DFT results

With r²SCAN+rVV10, we obtain for SiHCl3 adsorbed on bare Ge(100), with buckled dimers (p(2×2)) (1.28 nm² cell) a change in the cell's dipole moment on adsorption (positive if its positive end points outward) of 0.06 e Å, a zero-point correction to the adsorption energy of 0.01 eV and a harmonic entropy of adsorption (250 °C, 1 bar) of -151 J/(mol K).
With r²SCAN+rVV10, we obtain for Ti-doped polar orthorhombic Hf₀.₅Zr₀.₅O₂ (Pca2₁) with Ti on 6.25% of cation sites ((001) film at -1% biaxial strain, one quasi-random Hf15Zr15Ti2O64 cell, lowest unconstrained path found for polarization reversal in 32 formula units) a volume per cation site (at the transition state) of 32.79 Å³ and a calculated band gap (at the transition state) of 3.44 eV.
With DFT-LDA, we obtain for anatase TiO2 with 1 Be for Ti and 2 Ta for Ti in 16 formula units (lowest arrangement found, stress-free, space group P1, the ideal anatase cell's axes a ≤ b, single domain at 0 K and fixed strain) (remark: the same calculation in r2SCAN+rVV10 missed its lab check; the cell is polar, so this may be a frozen ferroelectric's response) a permittivity between fields of ±1 MV/cm (along a) of 53.2, a polarization induced by 1 MV/cm (along a, in the stiffer sense) of 4.62 μC/cm², an energy density stored at 1 MV/cm (along a, in the stiffer sense) of 2.30 J/cm³, a polarization induced by 1 MV/cm (along a, in the softer sense) of 4.63 μC/cm² and an energy density stored at 1 MV/cm (along a, in the softer sense) of 2.30 J/cm³.
With LAK + Landauer transport, we obtain for the Σ33 (225)[1-10] symmetric tilt grain boundary in fcc Al (remark: the same calculation in r2SCAN missed its lab check; a lower structure may exist; may depend on the cell's size; the boundary changed form in its last relaxation) a specific resistance of 0.406 fΩ m², a mean electron reflection probability of 36.2 % and a Landauer conductance per area of 0.8929 ×10¹⁵ S/m².
Calculations on In_3 cluster on the clean Ti-terminated TiN(111) surface (lowest form found, unreacted with the surface) with r²SCAN+rVV10 (remark: this method missed its lab check; the slab's magnetism may be an artefact) yield a binding energy per atom against isolated adatoms (positive if bound) of 0.20 eV and a binding energy per atom against free atoms (positive if bound) of 3.47 eV.
With PBE0-D3(BJ)//ωB97X-D3(BJ), we obtain for the dipolar dissociation (DD) channel e⁻ + SiH(NH₂)₂ → [NH₂]⁻ + [SiH(NH₂)]⁺ + e⁻ (gas phase) (remark: not checked against measurements) a thermochemical threshold energy at 0 K of 10.66 eV.
With rev-vdW-DF2, we obtain for HNEtMe adsorbed on bare NiSi(010), in the setting Pnma, whose b is the shortest axis (coverage 0.89 per nm², intact) (remark: not checked against measurements; may include a relaxation of the slab itself; the thin slab distorts; the surface is metastable, as it has a lower form) an adsorption energy (negative if bound) of -1.59 eV.
Calculations on the gas-phase dissociative ionization e⁻ + InMe2(NC4H8) → InMe(NC4H8)⁺ + CH3 + 2 e⁻ (ligand: pyrrolidino) with B2GP-PLYP-D3(BJ)//ωB97X-D3(BJ) (remark: not checked against measurements) yield a thermochemical threshold energy at 0 K of 8.62 eV.